Calculated properties

According to r2SCAN meta-GGA, YMgIn (P-62m) has a ρ0λ of 83.6 10⁻¹⁶ Ω m², a (ρλ)_min (best transport axis) of 47.9 10⁻¹⁶ Ω m², a resistivity × electron MFP, worst axis of 133.3 10⁻¹⁶ Ω m² and a transport spin polarization (negative if minority spins dominate) of 0.00 %. At the r2SCAN meta-GGA level, ScHfSi2 (Amm2) shows a ρ0λ of 19.2 10⁻¹⁶ Ω m², a (ρλ)_min (best transport axis) of 11.3 10⁻¹⁶ Ω m², a resistivity × electron MFP, worst axis of 30.4 10⁻¹⁶ Ω m² and a transport spin polarization (negative if minority spins dominate) of 0.00 %.